Simulation summary

Task: estimate the TASK on r2SCAN+rVV10 geometries result for the short-circuited TiN(111)/Pca2_1-Hf0.5Zr0.5O2(001)/TiN(111) heterostructure with each electrode terminated by its N plane (8 cation planes thick, ordered alloy, rock-salt TiN strained to fit the film, abrupt single-domain model, polarization counted from cubic fluorite, with 1/2 O added for each outermost cation at its top interface, at the bottom electrode) (remark: the same calculation in r2SCAN+rVV10 missed its lab check; an electrode reconstructed; includes any change in the interface's bonding).
Answer: n-type Schottky barrier for P away from the electrode relative to P toward it -2.29 eV